{"formula": "NpSi2", "sg": "I41/amd", "xc": "PBEsol", "volume [Å³ per atom]": 17.6}
{"formula": "Sc3In3TeO12", "sg": "R3", "xc": "r2SCAN", "density [g/cm³]": 5.89, "energy above competing phases [meV/atom]": 22, "cohesive energy [eV/atom]": 5.43}
{"formula": "BrCl3Mn2", "sg": "P21", "xc": "r2SCAN+U", "largest altermagnetic splitting [eV]": 0.36, "mean altermagnetic splitting [eV]": 0.071, "lead of the best altermagnetic order over the best other [meV per magnetic atom]": 7.6}
{"formula": "C2NbPu", "sg": "I41/amd", "xc": "r2SCAN", "density [g/cm³]": 11.27, "energy above competing phases [meV/atom]": 89, "cohesive energy [eV/atom]": 6.60, "states at Fermi level [per eV per atom]": 0.57}
{"formula": "C2Mo2V", "sg": "Pnma", "xc": "a learned potential, on a structure that the potential relaxed and DFT didn't", "volume by a learned potential, on a structure that it relaxed and DFT didn't [Å³ per atom]": 10.96, "formation energy by a learned potential, on a structure that it relaxed and DFT didn't [eV per atom]": -0.278, "energy above rivals by a learned potential, on a structure that it relaxed and DFT didn't [meV per atom]": 27}
{"formula": "GeCl2 (germanium dichloride)", "sg": "Pnma", "xc": "DD-RSH-CAM with spin-orbit coupling", "theoretical band gap [eV]": 4.66}
{"formula": "BeSiO2(SO4)", "sg": "P212121", "xc": "r2SCAN", "magnetic moment [μB per atom]": 0.00}
{"formula": "Ba3CaMn3O9", "sg": "P-6m2", "xc": "PBE+U", "magnetic moment [μB per atom]": 0.00}
{"formula": "BaTiSe3", "sg": "P63mc", "xc": "r2SCAN+rVV10", "magnetic moment [μB per atom]": 0.00}
{"formula": "FeMnO8Re2", "sg": "P-1", "xc": "r2SCAN+U", "magnetic moment [μB per atom]": 0.00}
{"formula": "Li8Bi2PdO10", "sg": "C2/m", "xc": "r2SCAN", "formation energy [eV per atom]": -1.65}
{"formula": "Mg3In", "sg": "R-3m", "xc": "PBE", "density [g/cm³]": 3.42, "energy above competing phases [meV/atom]": -16, "cohesive energy [eV/atom]": 1.79, "states at Fermi level [per eV per atom]": 0.43}
{"formula": "InNiO3", "sg": "Cmcm", "xc": "r2SCAN+U", "formation energy [eV per atom]": -1.35}
{"formula": "Ba2SbBSe5", "sg": "P21/m", "xc": "r2SCAN+rVV10", "volume [Å³ per atom]": 30.3}
{"formula": "AuBa2P", "sg": "I41/amd", "xc": "r2SCAN", "magnetic moment [μB per atom]": 0.00}
{"formula": "BrCl2Sb", "sg": "Pnma", "xc": "r2SCAN+D4", "density [g/cm³]": 3.66, "energy above competing phases [meV/atom]": 2}
{"formula": "ILaTe", "sg": "Pnma", "case": "spin-restricted", "xc": "r2SCAN+rVV10", "volume [Å³ per atom]": 35.1}
{"formula": "CaNiSi3", "sg": "I4mm", "xc": "the RPA on formation and cohesion (on PBEsol's orbitals)", "formation energy by the RPA [eV per atom]": -0.41}
{"formula": "CsAgCl3", "sg": "I4/mmm", "xc": "r2SCAN", "theoretical band gap [eV]": 0.00}
{"formula": "Au4Ca2CdSn", "sg": "Amm2", "xc": "r2SCAN", "magnetic moment [μB per atom]": 0.00}
{"formula": "BaKMn4P4", "sg": "P4/mmm", "xc": "r2SCAN", "density [g/cm³]": 4.10, "energy above competing phases [meV/atom]": 7, "cohesive energy [eV/atom]": 3.79, "states at Fermi level [per eV per atom]": 0.29}
{"formula": "SrTaO2N", "sg": "Cc", "xc": "HSE06", "magnetic moment [μB per atom]": 0.00}
{"formula": "Mn16O31", "sg": "Amm2", "xc": "r2SCAN+U", "remark": "the magnetic order is undecided", "largest atomic moment [μB]": 3.12, "magnetisation [T]": 0.10, "lead of parallel spins over the best other order [meV per magnetic atom]": -11}
{"formula": "CdK4P2", "sg": "R-3m", "xc": "r2SCAN+rVV10", "volume [Å³ per atom]": 35.4}
{"formula": "Al3Co5O12", "sg": "Pc", "xc": "r2SCAN+U", "volume [Å³ per atom]": 8.5}
{"formula": "BaMnO2", "sg": "I-42d", "xc": "r2SCAN+rVV10", "density [g/cm³]": 5.77, "energy above competing phases [meV/atom]": 117, "cohesive energy [eV/atom]": 5.21}
{"formula": "baddeleyite-type lutetium oxyfluoride", "xc": "HSE06", "theoretical least direct gap [eV]": 6.48, "density [g/cm³]": 8.63}
{"formula": "CaHfLu2O6", "sg": "Pc", "xc": "r2SCAN", "formation energy [eV per atom]": -3.71}
{"formula": "CuFeO4Rb2", "sg": "I-4", "xc": "PBE", "magnetic moment [μB per atom]": 0.38}
{"formula": "Be3FeMn2", "sg": "Cm", "xc": "r2SCAN", "magnetic moment [μB per atom]": 0.00}
{"formula": "Ca2MnO6Te", "sg": "P21/c", "xc": "HSE06", "magnetic moment [μB per atom]": 0.00}
{"formula": "MoTe6W2", "sg": "P-62m", "xc": "r2SCAN+D4", "volume [Å³ per atom]": 28.5}